First-principles data

Compound; Symmetry; Method; Result
Y3NiHg2In3; P-62m; DFT (r2SCAN); "free-carrier plasma frequency 3.28 eV; root-mean-square Fermi velocity 4.83 ×10⁵ m/s; resistivity–mean free path product (ρλ) 23.1 ×10⁻¹⁶ Ω m²; plasma frequency along the direction where it is lowest 1.98 eV; largest principal value of ωp 4.94 eV; electrical resistivity times electron mean free path (ρ·λ) for transport along the best axis 10.3 ×10⁻¹⁶ Ω m²"
AgAuGa2Sc4; #166; DFT (r2SCAN); "CIE L* 73; CIELAB a* (+ red, − green) -1; yellowness (b*) 1; chroma C* 2"
WFe5Al2; I4/mmm; DFT (r2SCAN); "occupation n_5d per W atom 5.2; barycentre of the filled part of the W 5d band referenced to the Fermi energy -2.85 eV; occupation n_3d per Fe atom 6.8; barycentre of the filled part of the Fe 3d band referenced to the Fermi energy -2.52 eV; occupation n_3p per Al atom 2.6; barycentre of the filled part of the Al 3p band referenced to the Fermi energy -3.84 eV"
Li6VCl8; Fm-3m; r2SCAN+U; "occupation n_3d per V atom 3.7; occupied V 3d band centre relative to the VBM -0.84 eV; occupation n_3p per Cl atom 5.7; occupied Cl 3p band centre relative to the VBM -3.69 eV"
B4HfTa5; #83; DFT (r2SCAN); "distance between nearest boron atoms 1.88 angstrom; Ta–B nearest-neighbor distance 2.44 angstrom; Hf–B nearest-neighbor distance 2.55 angstrom"
LiRb2Sb2Ti; #72; hybrid DFT (HSE06); "calculated min. direct gap 1.46 eV; calculated E_gap with SO coupling 1.46 eV"
Cr2GeV; #40; DFT (r2SCAN); "elastic stiffness constant C44 127 GPa; elastic stiffness constant C55 112 GPa; elastic stiffness constant C66 117 GPa"
Pd6Au5Ge; Immm; DFT (r2SCAN); "intensity reflection coefficient at 450 nm 53 %; intensity reflection coefficient at 550 nm 59 %; intensity reflection coefficient at 633 nm 63 %; intensity reflection coefficient at 650 nm 63 %"
S4Sc6Zn; #63; DFT (r2SCAN); "ε2^inter(3 eV) 5.6; ε2^inter(5 eV) 5.2"
CFeY2Zn; #123; DFT (r2SCAN); bulk modulus 95 GPa
SrRhIrB2; I-4m2; DFT (r2SCAN); bulk modulus 106 GPa
Br3HgTl; #11; hybrid DFT (HSE06); calculated bandgap energy 2.87 eV